First-principles data

Tungsten at the chromium position (W_Cr) in CrTi2MoN4 [P3m1, no. 156] (1 out of 4) was studied in PBEsol, where its density of states within about 0.4 eV of the Fermi level equals 0.557 states/eV per atom. Within rVV10, MnGaGe [P4/nmm] is found to have a density of states within about 0.4 eV of the Fermi level of 0.529 states/eV per atom, a spin polarisation near the Fermi level of -42.40 % and a largest spin moment on one atom of 1.707 μB. When it is measured, the ordered moment is 1.66 μB (Cu2Sb type, for Mn, M(I) site). Neutral hafnium on the tantalum site (Hf_Ta) (site 1 of 5) in HfTa7C8 [P2/m, no. 10] (32-atom host supercell) was studied in r²SCAN, where its density of states within about 0.4 eV of the Fermi level equals 0.283 states/eV per atom. Pt substituting for Cu in Co9AgCu2 [C2/m] (1 in 8) was studied in PBEsol, where its density of states within about 0.4 eV of the Fermi level equals 1.180 states/eV per atom, its spin polarisation near the Fermi level equals -73.15 %, its net spin moment of the cell equals 61.19 μB and its largest spin moment on one atom equals 1.777 μB. Ni2Fe2Co2Pd [Pm, no. 6] was studied in r²SCAN, where its density of states within about 0.4 eV of the Fermi level equals 0.891 states/eV per atom, its spin polarisation near the Fermi level equals -70.67 % and its largest spin moment on one atom equals 2.889 μB. Within PBEsol, neutral copper on the rhodium site (Cu_Rh) in YRh3Cu2 [P6/mmm, no. 191] (36-atom host supercell) is found to have a density of states within about 0.4 eV of the Fermi level of 0.870 states/eV per atom. Within r2SCAN+D4, Cu5Si [P-62m, no. 189] is found to have a density of states within about 0.4 eV of the Fermi level of 0.308 states/eV per atom. Sc4ZnS2 [P2_1/m, no. 11] was studied in HSE06, where its density of states within about 0.4 eV of the Fermi level equals 0.484 states/eV per atom. Within HSE06, a neutral calcium vacancy (V_Ca) (next to 5 Ag, 6 Ca and 3 Rh) in Ca4RhAg3 [R-3m, no. 166] (32-atom host supercell) is found to have a density of states within about 0.4 eV of the Fermi level of 0.362 states/eV per atom. Within r²SCAN, Ca2MgZnBi4 [I-4m2, no. 119] (remark: doubtful) is found to have a density of states within about 0.4 eV of the Fermi level of 0.127 states/eV per atom. Within r²SCAN, rhenium at the platinum position (Re_Pt) in Pt3In2 [P6_3/mmc, no. 194] (1 out of 24) is found to have a density of states within about 0.4 eV of the Fermi level of 0.295 states/eV per atom. Sc6CoTe2 [P-62m] was studied in HSE12s, where its density of states within about 0.4 eV of the Fermi level equals 0.788 states/eV per atom. Hf3Cu4Ge2 [P-62m, no. 189] was studied in r2SCAN-L, where its density of states within about 0.4 eV of the Fermi level equals 0.333 states/eV per atom. Tin at the aluminum position (Sn_Al) (next to 6 Rh and 2 Ru) in RuRh5Al6 [Immm, no. 71] (1 out of 12) was studied in vdW-DF3-opt1 (remark: doubtful), where its density of states within about 0.4 eV of the Fermi level equals 0.289 states/eV per atom. Within PBEsol, Sc8Ge3BiTe4 [R-3m] is found to have a density of states within about 0.4 eV of the Fermi level of 0.278 states/eV per atom. Within HISS, neutral boron on the silicon site (B_Si) in T2-Ta5B2Si (32-atom host supercell) is found to have a density of states within about 0.4 eV of the Fermi level of 0.275 states/eV per atom.